DFT results

DD-PBE0 on HSE06 geometries gives a Ca_Hf-F_O pair in m-HfO2 (charge 0, spin 1/2, on the O site with 3 Hf at a mean 2.08 Å, about C1 symmetry, nucleus: Hf with 7 O at 2.02 to 2.34 Å, 2.04 Å from the atom with the most spin) (remark: this charge is never the stable one) a net spin on the atom (in its Voronoi cell) of -0.015 electrons.
HSE06 gives a S_C-V_C pair in 4H-SiC (4H polytype, charge +1, spin 1/2, on the hexagonal site of C and the quasi-cubic site of C, about Cs symmetry, nucleus: Si with 4 C at 1.88 to 1.91 Å, 3.1 Å from the atom with the most spin, mean of 2 alike) a net spin on the atom (in its Voronoi cell) of 0.006 electrons, a net s spin on the atom (in its PAW sphere) of 0.001 electrons, a net p spin on the atom (in its PAW sphere) of 0.002 electrons and a net d spin on the atom (in its PAW sphere) of 0.001 electrons.